First-principles data

LDA gives the wurtzite magnesium monosulfide (10-10) surface [P6_3mc] (13.9 Å film) a γ_surf of 0.67 J m⁻². GGA-PBE predicts that the CsCl-type nickel monoaluminide (110) surface (18.4 Å film) has a mean nearest-neighbour (NN) spacing of 2.483 Å, a distance between the top and bottom atomic planes of the slab of 16.52 Å and a minimum nearest-neighbour distance of 2.419 Å. GGA-PBEsol predicts that the I_S defect in a sheet of ordered GeS0.25Se0.75 (1 in 4) (remark: doubtful) has a net spin magnetisation per cell of 0.499 μ_B and a maximum site-projected spin moment of 0.039 μ_B. r²SCAN predicts that Mo2Pt4NiSi5 [Pm] has a unit-cell parameter a of 5.479 Å, a lattice constant b of 3.426 Å and a unit-cell edge length c of 9.375 Å. GGA-PBEsol predicts that PbSi5C6 [Cm] has an enthalpy of formation of 0.12 eV per atom. GGA-PBE gives the Ge_Ga^{0} defect (next to 1 Ga and 3 Te) in CaGa2GeTe [P6_3mc] (30-atom cell) a N(E) within ~0.4 eV of EF of 0.152 states/eV per atom. GGA-PBE predicts that W3Al2MoN6 [Cm] has a mean bond length at the Mo site for 6-fold coordination of 2.215 Å and a mean bond length at the Al site for 6-fold coordination of 2.082 Å. GGA-PBE predicts that TiV3O8 [Cm] has a unit-cell parameter a of 12.14 Å, a lattice constant b of 3.715 Å and a unit-cell edge length c of 6.485 Å. GGA-PBEsol gives TiSiC2 [P3m1] (under +2% of biaxial strain in the (0001) plane (on the ordered crystal's own axes)) a unit-cell parameter a of 3.242 Å and a unit-cell edge length c of 10.44 Å. PET-OMat-S (machine-learned potential) gives TiSn3S4Te3Se [Cm] a mean atomic volume of 28.9 Å3/atom. r²SCAN+D3(BJ) predicts that Sc4Sb3AsSe8Te4 [R3m] has an enthalpy of formation of -0.90 eV per atom. LDA gives Ag2Al2Se3S [C2] an average electron effective mass of 0.15 m0. r²SCAN+SOC predicts that the Nb2CSb MAX phase (11-20) surface [P6_3/mmc] (5.0 Å film) has a N(E) within ~0.2 eV of EF of 0.686 states/eV per atom. GGA-PBE predicts that Na2ClF [P4/mmm] has a mean atomic volume of 18.7 Å3/atom. PW91 predicts that the Sn_Al defect in lithium aluminum disulfide (LiAlS2) [R3m] (1 in 7) has a net spin magnetisation per cell of 0.997 μ_B and a maximum site-projected spin moment of 0.172 μ_B. GGA-PBEsol gives the Heusler MnCo2Si (110) surface (7.9 Å film) a N(E) within ~0.2 eV of EF of 0.699 states/eV per atom, a spin polarization near the Fermi level of 18.51 % and a maximum site-projected spin moment of 3.256 μ_B.